{"compound": "C1 Ca1 Mo2 Si2", "space_group": "P4/mmm, No. 123", "method": "r²SCAN", "quadrupole coupling size (Mo) [MHz]": 9.77, "highest NQR line (Mo) [MHz]": 2.83, "field gradient Vzz (Si) [×10²¹ V/m²]": 0.17, "field gradient's asymmetry (Si)": 0.00, "field gradient Vzz (C) [×10²¹ V/m²]": 2.96, "field gradient's asymmetry (C)": 0.00}